DFT results

[DFT (LDA)] O8Ti2VW (Cmm2, no. 35): density of states within about 0.4 eV of the Fermi level = 0.484 states/eV per atom, spin polarisation near the Fermi level = 41.25 %, largest spin moment on one atom = 1.518 μB